Computed values

SrRh(BO3)2 in R-3, no. 148 by r2SCAN => Im ε_inter at ħω = 0.5 eV 7.2, Im ε_inter at ħω = 0.75 eV 0.19, Im ε_inter at ħω = 1 eV 0.00, Im ε_inter at ħω = 1.25 eV 0.03, Im ε_inter at ħω = 1.5 eV 0.62, Im ε_inter at ħω = 2 eV 0.90
LaAl5 in P6/mmm by r2SCAN => Im ε_inter at ħω = 0.5 eV 81, Im ε_inter at ħω = 0.75 eV 70, Im ε_inter at ħω = 1 eV 70, Im ε_inter at ħω = 1.25 eV 51, Im ε_inter at ħω = 1.5 eV 39, Im ε_inter at ħω = 2 eV 26
Ca3ZnIn3Ge2 in P-62m by r2SCAN => Im ε_inter at ħω = 3 eV 15, Im ε_inter at ħω = 5 eV 4.6
SrZnAl3 in Cmcm, no. 63 by r2SCAN => Im ε_inter at ħω = 0.5 eV 31, Im ε_inter at ħω = 0.75 eV 32, Im ε_inter at ħω = 1 eV 19, Im ε_inter at ħω = 1.25 eV 18, Im ε_inter at ħω = 1.5 eV 23, Im ε_inter at ħω = 2 eV 28
BaPdPt2Si2 in P-3m1, no. 164 by r2SCAN => Im ε_inter at ħω = 0.5 eV 31, Im ε_inter at ħω = 0.75 eV 35, Im ε_inter at ħω = 1 eV 20, Im ε_inter at ħω = 1.25 eV 12, Im ε_inter at ħω = 1.5 eV 10, Im ε_inter at ħω = 2 eV 12
ScHf5Zn6 in Immm, no. 71 by r2SCAN => Im ε_inter at ħω = 3 eV 14, Im ε_inter at ħω = 5 eV 7.3
Sc5Mg2RhPt2 in P4/mbm by r2SCAN => Im ε_inter at ħω = 0.5 eV 91, Im ε_inter at ħω = 0.75 eV 54, Im ε_inter at ħω = 1 eV 32, Im ε_inter at ħω = 1.25 eV 25, Im ε_inter at ħω = 1.5 eV 23, Im ε_inter at ħω = 2 eV 18
MgAg4Sb in C2/m, no. 12 by r2SCAN => Im ε_inter at ħω = 0.5 eV 60, Im ε_inter at ħω = 0.75 eV 52, Im ε_inter at ħω = 1 eV 53, Im ε_inter at ħω = 1.25 eV 48, Im ε_inter at ħω = 1.5 eV 39, Im ε_inter at ħω = 2 eV 19
TiAuIn in P63/mmc, no. 194 by r2SCAN => Im ε_inter at ħω = 3 eV 14, Im ε_inter at ħω = 5 eV 8.5
Ni3Ir2B2 in C2/m, no. 12 by r2SCAN => Im ε_inter at ħω = 3 eV 14, Im ε_inter at ħω = 5 eV 8.8
Pd5Bi4 in C2/m, no. 12 by r2SCAN => Im ε_inter at ħω = 3 eV 14, Im ε_inter at ħω = 5 eV 7.0
Hf3NiRh2Ga3 in P-62m by r2SCAN => Im ε_inter at ħω = 0.5 eV 26, Im ε_inter at ħω = 0.75 eV 25, Im ε_inter at ħω = 1 eV 16, Im ε_inter at ħω = 1.25 eV 29, Im ε_inter at ħω = 1.5 eV 29, Im ε_inter at ħω = 2 eV 22
MnRhPdAl in I-4m2, no. 119 by r2SCAN => Im ε_inter at ħω = 0.5 eV 10, Im ε_inter at ħω = 0.75 eV 34, Im ε_inter at ħω = 1 eV 47, Im ε_inter at ħω = 1.25 eV 42, Im ε_inter at ħω = 1.5 eV 28, Im ε_inter at ħω = 2 eV 27
Pd5Ag4Zn in P4/mmm, no. 123 by r2SCAN => Im ε_inter at ħω = 0.5 eV 14, Im ε_inter at ħω = 0.75 eV 15, Im ε_inter at ħω = 1 eV 17, Im ε_inter at ħω = 1.25 eV 15, Im ε_inter at ħω = 1.5 eV 15, Im ε_inter at ħω = 2 eV 14
V2C in Pnma, no. 62 by r2SCAN => Im ε_inter at ħω = 0.5 eV 70, Im ε_inter at ħω = 0.75 eV 57, Im ε_inter at ħω = 1 eV 45, Im ε_inter at ħω = 1.25 eV 36, Im ε_inter at ħω = 1.5 eV 32, Im ε_inter at ħω = 2 eV 27
La8Au2Zn in C2/m, no. 12 by r2SCAN => Im ε_inter at ħω = 0.5 eV 90, Im ε_inter at ħω = 0.75 eV 64, Im ε_inter at ħω = 1 eV 46, Im ε_inter at ħω = 1.25 eV 39, Im ε_inter at ħω = 1.5 eV 33, Im ε_inter at ħω = 2 eV 22
NbPd14Zn in P4/mmm, no. 123 by r2SCAN => Im ε_inter at ħω = 3 eV 13, Im ε_inter at ħω = 5 eV 5.7
CaMg7Al5 in Imm2 by r2SCAN => Im ε_inter at ħω = 3 eV 7.5, Im ε_inter at ħω = 5 eV 1.9
ordered W0.8125Mo0.1875 in Amm2, no. 38 by r2SCAN => Im ε_inter at ħω = 3 eV 21, Im ε_inter at ħω = 5 eV 22
LuNi4Cd in F-43m by r2SCAN => Im ε_inter at ħω = 3 eV 9.1, Im ε_inter at ħω = 5 eV 7.3
Mg6In5Al in Immm by r2SCAN => Im ε_inter at ħω = 0.5 eV 25, Im ε_inter at ħω = 0.75 eV 9.9, Im ε_inter at ħω = 1 eV 10, Im ε_inter at ħω = 1.25 eV 41, Im ε_inter at ħω = 1.5 eV 22, Im ε_inter at ħω = 2 eV 32
Sr2PtGa7 in P-4m2 by r2SCAN => Im ε_inter at ħω = 0.5 eV 72, Im ε_inter at ħω = 0.75 eV 42, Im ε_inter at ħω = 1 eV 23, Im ε_inter at ħω = 1.25 eV 18, Im ε_inter at ħω = 1.5 eV 14, Im ε_inter at ħω = 2 eV 28
LaScAgZn in F-43m by r2SCAN => Im ε_inter at ħω = 3 eV 13, Im ε_inter at ħω = 5 eV 3.5
La2IrAgAl in P21/m by r2SCAN => Im ε_inter at ħω = 3 eV 13, Im ε_inter at ħω = 5 eV 7.0